According to HSE06 ΔSCF on r2SCAN geometries, an O atom (of a hydroxyl; neighbours Zn at 2.07 Å (which has 5 O), In at 2.30 Å (5 O); H at 0.971 Å; 0.97 Å from the defect) at interstitial H (charge -1; as a hydroxyl; nearest metals Zn at 2.4 Å, Ga at 2.4 Å, Zn at 2.5 Å, In at 2.7 Å and In at 2.8 Å) in amorphous-phase InGaZnO4 (remark: a learned potential made the glass; metals trap two of the electrons, and in HSE06 such forms are almost never as stable as charge +1; without the cell's charged background, about 0.2 eV higher per unit of positive charge) has a core-level O 1s binding-energy shift (relative to its element's mean in the defect-free film) of 0.57 eV. According to r2SCAN ΔSCF on r2SCAN+rVV10 geometries, an O atom (in a molecule with no bond to the surface; bonded to H and C; accepting an H bond from O, donating an H bond to O) of intact adsorbed 2,2,6,6-tetramethyl-3,5-heptanedione (enol) on (101) surface of α-cristobalite SiO2 with a single-silanol density of 4.9 nm⁻² (coverage 0.61 per nm²) (remark: not checked against measurements) has a core-level O 1s binding-energy shift (relative to O bonded to H and C in gaseous Hthd) of 0.74 eV, an initial-state part of the O 1s shift (relative to O bonded to H and C in gaseous Hthd) of 1.38 eV and a final-state (screening) part of the O 1s shift (relative to O bonded to H and C in gaseous Hthd) of -0.64 eV. At the r2SCAN ΔSCF on r2SCAN+rVV10 geometries level, an O atom (in F4HMoO; bonded to H and Mo, and to Hf of the surface) of the adsorbed product of the step O-MoF5* + H2O → O-MoF4(OH)* + HF (earlier: MoF6 binds at O-H and loses F as HF) on monoclinic HfO2(-111) hydroxylated to 2.3 bridged and 2.3 terminal OH groups/nm² (coverage 0.76 per nm²) (remark: not checked against measurements; the product may have lower forms) shows a core-level O 1s binding-energy shift (relative to O bonded to 2 H in gaseous H2O) of -2.23 eV, an initial-state part of the O 1s shift (relative to O bonded to 2 H in gaseous H2O) of 1.27 eV and a final-state (screening) part of the O 1s shift (relative to O bonded to 2 H in gaseous H2O) of -3.50 eV. At the r2SCAN ΔSCF level, N on O's site next to a vacancy of O in Cu2O (Pn-3m) (charge -1, atom: O with 4 Cu at 1.84 to 1.95 Å, 3.4 Å from the defect) (remark: such values missed their lab check) shows a core-level O 1s binding-energy shift (relative to the perfect crystal) of -0.80 eV, an initial-state part of the O 1s shift (relative to the perfect crystal) of -0.67 eV and a final-state (screening) part of the O 1s shift (relative to the perfect crystal) of -0.13 eV.